{"compound": "orthorhombic Ni5Al3", "space_group": "Cmmm", "system": "0.2 at.% excess Al, with the a axis shorter than b", "method": "RPBE + dilute-defect thermodynamics", "remark": "the same calculation in r2SCAN missed its lab check on diffusion in compounds; a lower path may exist", "effective activation energy at 300 °C of diffusion by the Al antisite-vacancy pair, formation plus migration (along b) [eV]": 2.71, "effective activation energy at 300 °C of diffusion by the divacancy, formation plus migration (along b) [eV]": 3.54, "effective activation energy at 300 °C of diffusion by the Al interstitial, formation plus migration (along b) [eV]": 4.68}
{"compound": "monoclinic CuAl", "space_group": "C2/m", "system": "0.2 at.% excess Al, cell with β = 125°", "method": "PBEsol + dilute-defect thermodynamics", "remark": "the same calculation in r2SCAN missed its lab check on diffusion in compounds; a lower path may exist", "effective activation energy at 300 °C of diffusion by the Al antisite-vacancy pair, formation plus migration (along a) [eV]": 1.37, "effective activation energy at 300 °C of diffusion by the Cu antisite-vacancy pair, formation plus migration (along a) [eV]": 3.78}